Computed values

DFT (r2SCAN) predicts that ErNi2P2(116) surface [I4/mmm] (ISPIN = 1) has a surface energy of 1.31 J/m2.
r2SCAN+rVV10 predicts that TlHoTe2(0001) surface [R-3m] has a surface energy of 0.32 J/m2.
r2SCAN+rVV10 predicts that BaSrAuP(111) surface [F-43m] has a surface energy of 0.70 J/m2.
DFT (r2SCAN) predicts that YBiO3(0001) surface [R-3] has a surface energy of 0.08 J/m2.
r2SCAN+rVV10 predicts that MgZn7Te8(331) surface [F-43m] has a surface energy of 0.55 J/m2.
DFT (r2SCAN) gives K2H(01-11) surface [P-3m1] a surface energy of 0.11 J/m2.
r2SCAN+rVV10 predicts that Ba4PdAs2(100) surface [I-42d] has a surface energy of 0.64 J/m2.
r2SCAN+U gives NaBi2NbO6(210) surface [Pa-3] a surface energy of 0.70 J/m2.
DFT (r2SCAN) predicts that the (010) surface of Na4Ag3Al10Si4 [Cmmm] has a surface energy of 0.27 J/m2.
DFT (r2SCAN) gives Li3NiIr5Zn(100) surface [P1] a surface energy of 1.85 J/m2.
DFT (r2SCAN) predicts that ScV2MoC3H(0001) surface [R3m] has a surface energy of 2.23 J/m2.
DFT (r2SCAN) gives Y4ZrRuRhN(30-1) surface [Cc] a surface energy of 1.38 J/m2.
DFT (r2SCAN) predicts that Cs4Sc2S5(1-10) surface [P-1] has a surface energy of 0.13 J/m2.
r2SCAN+rVV10 gives AlHS(01-15) surface [R3m] (remark: may be polar) a surface energy of 0.63 J/m2.
DFT (r2SCAN) predicts that Sc6O5N(112) surface [P4/mmm] has a surface energy of 1.43 J/m2.
DFT (r2SCAN) predicts that Ni2HgCd(331) surface [Fdd2] has a surface energy of 1.06 J/m2.